Computed values

Crystal  Symmetry  System  Functional  Remark  ¹⁸³W isotropic hyperfine coupling constant [MHz]
monoclinic HfO2  -  Sc_Hf–W_Hf center, charge -1, spin 1, about C1 symmetry, nucleus: W with 7 O at 1.99 to 2.21 Å, part of the defect and with the most spin  DD-PBE0 on HSE06 geometries  transition-metal guests' couplings missed their lab check; much of the isotropic part may be the PAW potential's error; the PAW potential made test molecules' isotropic parts too large; the orbital term is left out, and may be large; the isotropic part lacks core polarization  -195
HfZrO4  Pc  Al on Zr's site next to W on Hf's site, polar orthorhombic phase, Hf and Zr in alternate (001) planes, charge 0, spin 1/2, about C1 symmetry, nucleus: W with 7 O at 1.91 to 2.25 Å, part of the defect and with the most spin  PBEsol on HSE06 geometries  transition-metal guests' couplings missed their lab check; much of the isotropic part may be the PAW potential's error; the PAW potential made test molecules' isotropic parts too large; the orbital term is left out, and may be large; the isotropic part lacks core polarization  -115